Formula  System  Method  Remark  Mean distance from Si to 4 P neighbours (for the defect's Si, 64-site cell, one k-point) [Å]  Mean distance from Mg to 4 P neighbours (for the defect's Mg, 64-site cell, one k-point) [Å]
ZB indium phosphide  Mg$_\text{In}$–Si$_\text{In}$ center, charge 0, Cs symmetry  HSE06 at r2SCAN's lattice  further local modes may be missing  2.312  2.545